First-principles data

PET-OMat-S (machine-learned potential) predicts that InGaPSb (space group Pmm2) (+3% biaxial strain in the (100) plane) has an atomic volume of 29 Å³ per atom.
LDA gives Ti3Co2Ag3 (space group P-62m) a calculated VBM–CBM gap of 0.0 eV.
Experimentally, Ga2O3 (C2/m) has a band gap of 5.0 eV (β). HSE06 predicts that beta-Ga2O3 (space group C2/m) has a calculated VBM–CBM gap of 4.2 eV.
HSE06 gives NaAgGa2S4 (space group I-4, #82) a softest optical mode frequency at q = 0 (negative if unstable) of 56.08 1/cm.
r2SCAN predicts that HfV2N (space group P4/nmm, #129) (remark: without LO-TO splitting) has a highest optical phonon frequency at Γ of 524 1/cm.
As measured, unstrained LiTaO3 (R3c) has a thermal conductivity of 4.2 W/(m K) (single crystal). PET-OMat-S (machine-learned potential) gives LiNbO3-type lithium tantalate (uniaxially strained by -3% along [0001]) a softest optical mode frequency at q = 0 (negative if unstable) of 127.9 1/cm, an average κ_L at 300 K of 6.204 W/m·K, a lattice contribution to the thermal conductivity normal to the c axis at 300 K of 5.669 W/m·K, a c-axis κ_lat at 300 K of 7.274 W/m·K and a lattice thermal conductivity (κ_xx + κ_yy + κ_zz)/3 at 300 K with one isotope per element of 6.219 W/m·K.
PBEsol gives YIrInGa4 (space group P4/mmm, #123) an enthalpy of formation of -0.6 eV atom⁻¹.
r2SCAN gives Ag2ScBSe4 (space group I-4, #82) an atomic volume of 23 Å³ per atom.
PBEsol gives Lu2Al2GaN5 (space group R-3m, #166) (uniaxially strained by -2.4% along [1-100]) an atomic volume of 10 Å³ per atom.
HSE12s predicts that Heusler ScCu2In (space group Fm-3m, #225) (+2% isotropic strain within the (001) plane) has a softest optical mode frequency at q = 0 (negative if unstable) of 112.6 1/cm.
MACE-MPA-0+D3(BJ) (machine-learned potential) gives Cd4SnTe5 (space group R3m, #160) an enthalpy of formation of -0.3 eV atom⁻¹.
r2SCAN predicts that CuSbS (space group C2/m) (at 3 GPa) has a near-Fermi-level density of states (DOS, window half-width ≈ 0.2 eV) of 0.650 states/eV per atom.
PET-OMat-S (machine-learned potential) predicts that Pd5Ni (space group P4/mmm, #123) has a bulk modulus B of 164 GPa.
HSE12s gives Si5CGe4 (space group I-4m2, #119) an atomic volume of 19 Å³ per atom.
r2SCAN predicts that rubidium hydrogen sulfide (space group Cmcm, #63) (remark: without LO-TO splitting) has a highest optical phonon frequency at Γ of 2637 1/cm.
PBEsol gives BaSr3H4P4 (space group Imm2) (remark: without LO-TO splitting) a highest optical phonon frequency at Γ of 2404 1/cm.
PBEsol gives MgAu6In (space group P-6m2) (remark: doubtful) a near-Fermi-level density of states (DOS, window half-width ≈ 0.2 eV) of 0.287 states/eV per atom.
LDA predicts that CaAc2O4 (space group I4/mmm, #139) has an enthalpy of formation of -3.4 eV atom⁻¹.
rVV10 gives VN2S6 (space group R3, #146) (+2.25% isotropic strain within the (0001) plane) a softest optical mode frequency at q = 0 (negative if unstable) of 111.6 1/cm.
HSE06 predicts that FeCu2Ga4 (space group I4/mmm, #139) (-1% isotropic strain within the (100) plane) has a near-Fermi-level density of states (DOS, window half-width ≈ 0.2 eV) of 0.314 states/eV per atom, an E(ε) − E(0) of 2.222 meV/atom and a mean in-plane normal stress in the tension-positive convention of -2.574 GPa.
r2SCAN predicts that ordered Sc0.25Ga0.25Al0.5N (space group Cmmm, #65) (4 GPa) has a unit-cell edge length a of 5.925 angstrom, a b-axis length of 8.383 angstrom, a unit cell dimension c of 2.986 angstrom, a mass per unit volume of 5.031 g/cm^3, a ⟨d_NN⟩ of 2.078 angstrom and a shortest Ga nearest-neighbour distance of 2.051 angstrom.
r2SCAN+rVV10 gives BaGa2PbO6 (space group R-3) an enthalpy of formation of -2.0 eV atom⁻¹.
r2SCAN gives In4Al2NSbAs4 (space group Pm, #6) (uniaxially strained by +0.5% along [100]) a first-shell N bond distance (max.) of 2.336 angstrom and a ⟨ε_⊥⟩ of -0.137 %.
SOGGA predicts that ordered WSe0.75S0.25Te (space group Cm, #8) (remark: doubtful: it includes the strain energy of another functional's geometry) has an enthalpy of formation of -0.4 eV atom⁻¹.